Computed values

| compound | case | method | remark | adsorption energy relative to ½ Al2Cl6 [eV] |
|---|---|---|---|---|
| AlCl3 on β-Si3N4(0001) with surface coverages of 6.0 NH2/nm² and 6.0 NH/nm² | coverage 0.67 per nm², intact | ωB97M-V//r²SCAN+rVV10 | not checked against measurements | -1.69 |